DFT results

Compound, System, Functional, Remark, Result
adsorbate-free In2O3(111) in the bixbyite structure, "surface In atom (bonded to 5 O, and to O of the adsorbate; 1.0 Å below the adsorbate-free surface's top heavy atom; one of 2 alike) beside intact adsorbed acetylacetone (enol), surface coverage 0.56 nm⁻²", r²SCAN on r²SCAN+rVV10 geometries, "at best metastable, as a reacted form is lower", ground-state QTAIM charge of In 1.92 e; q_Bader(In) with the core hole (hole charge included) 2.37 e
hydroxylated (0001) surface of wurtzite ZnO with 5.6 bridging OH groups per nm², "In atom (bonded to 2 O of the surface) of the adsorbed product of the step O-H* + InCp → O-In* + CpH, surface coverage 0.92 nm⁻²", r²SCAN on r²SCAN+rVV10 geometries, the slab has an unscreened polarization field; the product may have lower forms, ground-state QTAIM charge of In 0.68 e; q_Bader(In) with the core hole (hole charge included) 1.32 e; core-hole-induced increase in the adsorbate's Bader electron count (overestimates CT) 0.36